Simulation summary

In the lab, SrB6 (Pm-3m) shows a work function of 2.67 eV (thermionic emission). When the (110) surface of SrB6 (Pm-3m) (5.9 Å film) is calculated with DFT (PBE), the work function φ is 4.80 eV. When ordered Hf<sub>0.5</sub>Zr<sub>0.5</sub>O<sub>2</sub> (P2<sub>1</sub>/m) is calculated with DFT (PBE), the lattice constant a is 6.370 Å, the b-axis lattice constant is 3.607 Å, the unit-cell parameter c is 6.373 Å, the D<sub>calc</sub> is 8.112 g cm⁻³, the average distance from each atom to its closest neighbor is 2.069 Å and the lattice parameter β (conventional cell) is 111.1 degrees. When Sb incorporated on the vanadium sublattice in MnB<sub>2</sub>VO<sub>6</sub> (R-3) (1 in every 4 substituted) is calculated with DFT (PBE) (remark: doubtful), the energy of substitution is 3.57 eV. We ran DFT (PBEsol) on the (010) face of TaNb<sub>2</sub>WO<sub>8</sub> (Cmm2) (10.5 Å slab) and found that its average distance from each atom to its closest neighbor is 1.954 Å, its height difference between the highest and lowest nuclei in the film is 9.709 Å and its closest atom–atom distance is 1.860 Å. We ran PBE+D3(BJ) on ordered GaTe<sub>0.25</sub>Se<sub>0.75</sub> (Cm) and found that its theoretical minimum direct energy gap is 0.562 eV. When Ge incorporated on the Al sublattice in C15 CaAl<sub>2</sub> (Fd-3m) (1 in every 16 substituted) is calculated with DFT (PBEsol), the lattice constant a is 7.922 Å, the average distance from the dopant site to its 6 nearest neighbors is 2.833 Å and the volume change per atom is -0.581 %. We ran DFT (PBE) on Re incorporated on the W sublattice (next to 6 Ge and 4 Si) in WSiGe (Pmmn) (1 in every 8 substituted) and found that its energy of substitution is 0.13 eV. We ran HSE06@PBE on CaZnF4 (P4/mmm) and found that its theoretical bandgap is 6.58 eV. We ran HSE06@PBE on an isolated sheet of bismuth(III) sulfide (R-3m) (2 ML) and found that its electron affinity χ is 5.12 eV. We ran DFT (PBE) on a neutral Bi vacancy in Sc<sub>2</sub>BiAlO<sub>6</sub> (R3) (40-atom simulation cell) and found that its net spin magnetic moment per cell is 1 μ_B and its maximum site-projected spin moment is 0.144 μ_B. When the (100) face of ordered LaNiGa<sub>1.5</sub>Al<sub>0.5</sub> (Cmmm) (4.2 Å slab) is calculated with r2SCAN meta-GGA, the work function φ is 3.45 eV. As measured, GeO2 (P3221) has a = 4.984, c = 5.648 Å (α-quartz type) and a density of 4.23 g/cm³ (trigonal, C8 type). When hexagonal germania is calculated with DFT (PBEsol), the lattice constant a is 4.988 Å, the unit-cell parameter c is 5.691 Å, the D<sub>calc</sub> is 4.251 g cm⁻³, the average distance from each atom to its closest neighbor is 1.752 Å and the mean nearest-neighbour (NN) distance of germanium for a coordination number of 4 is 1.755 Å. We ran DFT-LDA on the (11-20) face of Rb<sub>2</sub>PdC<sub>2</sub> (P-3m1) (10.9 Å slab) and found that its electron affinity χ is 1.53 eV. When W<sub>3</sub>CrMo<sub>2</sub>N<sub>6</sub> (R3) is calculated with r2SCAN meta-GGA (remark: doubtful: the cell and its end members may not have kept one structure), the alloy formation enthalpy from the R3 parent compounds WMoN<sub>2</sub> and WCrN<sub>2</sub> is 5.460 meV atom⁻¹. When TiRuO<sub>4</sub> (Cmmm) is calculated with DFT (PBEsol), the lattice constant a is 6.475 Å, the b-axis lattice constant is 6.580 Å, the unit-cell parameter c is 2.942 Å, the D<sub>calc</sub> is 5.641 g cm⁻³, the average distance from each atom to its closest neighbor is 1.954 Å and the closest atom–atom distance is 1.941 Å. We ran SCAN on the (010) face of Sr<sub>3</sub>As<sub>4</sub> (Fdd2) (13.3 Å slab) and found that its electron affinity χ is 2.65 eV. When In incorporated on the As sublattice in Mo<sub>6</sub>GaAs (Pm-3) (1 in every 4 substituted) is calculated with DFT (PBE), the mean density of states in a window of roughly ±0.4 eV centred on E<sub>F</sub> is 0.524 states/eV per atom. We ran DFT (PBEsol) on Zr incorporated on the La sublattice in lanthanum hexaboride (Pm-3m) (1 in every 8 substituted) and found that its mean density of states in a window of roughly ±0.4 eV centred on E<sub>F</sub> is 0.136 states/eV per atom. We ran PW91 on a (110)-oriented slab of CoTi (~8 Å thick, outermost Ti replaced by Ga) and found that its total magnetic moment per atom is 0.13 μB per atom. We ran r2SCAN meta-GGA on Sr3AsBr3 (Pm-3m) and found that its D<sub>calc</sub> is 3.915 g cm⁻³, its average distance from each atom to its closest neighbor is 3.128 Å, its lattice constant a is 6.257 Å and its mean nearest-neighbour (NN) distance of strontium for a coordination number of 6 is 3.128 Å. When a neutral Sc vacancy (site 2 of 2) in YSc<sub>2</sub>In<sub>2</sub>N<sub>5</sub> (Cm) (30-atom simulation cell) is calculated with DFT (PBEsol), the avg. 1NN radial relaxation around the defect (+ outward, − inward) is 0.176 Å and the maximum host-atom displacement is 0.228 Å. We ran DFT (PBEsol) on SrZrO<sub>2</sub> (R3m) (remark: without LO-TO splitting) and found that its top zone-centre optical mode is 531 cm-1. We ran DFT (PBEsol) on the (11-20) face of Sc<sub>3</sub>C<sub>2</sub>F (P-3m1) (9.9 Å slab) and found that its ionisation energy is 3.30 eV. In the lab, TiO (phase not stated) shows a work function of 4.7 eV (photoemission spectroscopy). When the (100) surface of alpha-TiO (C2/m) (5.3 Å film) is calculated with r2SCAN meta-GGA, the work function φ is 2.74 eV. When Zn incorporated on the In sublattice in ordered In<sub>0.25</sub>Al<sub>0.75</sub>As<sub>0.25</sub>Sb<sub>0.75</sub> (R3m) (1 in every 4 substituted) is calculated with vdW-DF2, the theoretical highest occupied to lowest unoccupied eigenvalue gap is 0.000 eV. We ran DFT (PBE) on the (10-11) face of GST124 (R-3m) (3.7 Å slab) and found that its work function φ is 4.56 eV. We ran PW91 on Mo incorporated on the Ta sublattice in ordered Ta<sub>0.5</sub>Nb<sub>0.5</sub>C (P3m1) (1 in every 9 substituted) and found that its mean density of states in a window of roughly ±0.4 eV centred on E<sub>F</sub> is 0.712 states/eV per atom. We ran DFT (PBEsol) on the (110) face of ordered Sn<sub>0.5</sub>Ge<sub>0.5</sub>Se<sub>0.5</sub>Te<sub>0.5</sub> (P4mm) (8.9 Å slab) and found that its E<sub>surf</sub> is 0.26 J/m². When a neutral Mg vacancy in MgO (Fm-3m) (32-atom cell, Mg-rich) is calculated with r2SCAN+D4, the ΔE<sub>f</sub> is 9.41 eV. We ran PW91 on magnesium arsenide (Pn-3m) and found that its average electron effective mass is 0.08 m_e. Experimentally, bulk GaAs (F-43m) has a band gap of 1.4 eV (300 K). When the (110) face of gallium arsenide (22.4 Å slab) is calculated with HSE06@PBE, the theoretical bandgap is 1.12 eV. We ran DFT-LDA on the (001) face of B1 germanium carbide (8.7 Å slab) (remark: doubtful) and found that its mean density of states in a window of roughly ±0.2 eV centred on E<sub>F</sub> is 0.427 states/eV per atom.